Simulation summary

ordered Ta₀.₅Nb₀.₅Cr₂ (F4̄3m, cubic), ε_biax = +2% in the (001) plane, all other strains zero; PBEsol; average nearest-neighbor distance ⟨dNN⟩ 2.584 Å; minimum first-shell coordination distance d_min of Nb 2.854 Å; maximum first-shell Nb–neighbour separation r_max 3.010 Å
HfCrNO (R3m), on the lattice of HfTiNO; PBEsol; average nearest-neighbor distance ⟨dNN⟩ 2.080 Å; average Cr-site bond length (6 nearest neighbors) 2.213 Å